Simulation summary

MACE-MPA-0 (machine-learned potential) predicts that CaAg4As2 (space group R-3m) has a lowest optical phonon frequency at Γ (imaginary shown as negative) of 57.41 cm-1.
MACE-MPA-0 (machine-learned potential) gives Pd2CoNi (space group P3m1) a lowest optical phonon frequency at Γ (imaginary shown as negative) of 65.19 cm-1.
PET-OMAD-S+D3(BJ) (machine-learned potential) gives HgZnS2 (space group P3m1) (-1% biaxial strain in the (10-10) plane) a lowest optical phonon frequency at Γ (imaginary shown as negative) of 33.45 cm-1.
PBE+D3(BJ) predicts that tetragonal BiOI (space group #129) has a lowest optical phonon frequency at Γ (imaginary shown as negative) of 51.71 cm-1, an average high-frequency dielectric constant of 7.994 and an orientationally averaged refractive index in the long-wavelength limit of 2.827.
DFT (PBEsol) predicts that trigonal AlBP2 (space group #156) (in the GaBP2 lattice) has a lowest optical phonon frequency at Γ (imaginary shown as negative) of 112.0 cm-1.
SevenNet-0 (machine-learned potential) gives tetragonal Mg4NSbBr2 (space group #119) a lowest optical phonon frequency at Γ (imaginary shown as negative) of -318.4 cm-1.
PET-OMat-S (machine-learned potential) gives orthorhombic ordered Cd0.5Zn0.5O (space group #26) (+1.5% biaxial strain parallel to (010)) a lowest optical phonon frequency at Γ (imaginary shown as negative) of 57.15 cm-1.
MACE-MPA-0 (machine-learned potential) predicts that trigonal GeZnO2 (space group #156) has a lowest optical phonon frequency at Γ (imaginary shown as negative) of -33.03 cm-1.
r2SCAN meta-GGA predicts that hexagonal HgTe (space group #181) has a lowest optical phonon frequency at Γ (imaginary shown as negative) of -25.52 cm-1.
MACE-MPA-0+D3(BJ) (machine-learned potential) predicts that Sr2HfPbO6 (space group Fm-3m) has a lowest optical phonon frequency at Γ (imaginary shown as negative) of -192.4 cm-1.
PBE+D4 predicts that wurtzite BN (-1.2% biaxial strain parallel to (0001)) has a lowest optical phonon frequency at Γ (imaginary shown as negative) of 475.1 cm-1.
PET-OMat-S (machine-learned potential) gives alpha-LiAlO2 (space group #166) (+1% biaxial strain parallel to (0001)) a lowest optical phonon frequency at Γ (imaginary shown as negative) of 217.6 cm-1.
MEAM (force field) predicts that TiN (biaxially strained by +3.6% in the (001) plane, cell otherwise fixed) has a lowest optical phonon frequency at Γ (imaginary shown as negative) of 371.9 cm-1.
DFT-LDA gives trigonal MgCdNF (space group #156) (remark: doubtful) a lowest optical phonon frequency at Γ (imaginary shown as negative) of 70.93 cm-1.
DFT (PBE) predicts that cubic perovskite BaZrO3 (starting from the Pm-3m structure) has a lowest optical phonon frequency at Γ (imaginary shown as negative) of 98.21 cm-1, an average high-frequency dielectric constant of 4.877, an orientationally averaged refractive index in the long-wavelength limit of 2.208 and a ne − no of 0.000. Measurements on it find an electronic permittivity of 4.
PBE+D3(BJ) gives ZrSe2 (space group P-3m1) a lowest optical phonon frequency at Γ (imaginary shown as negative) of 103.3 cm-1.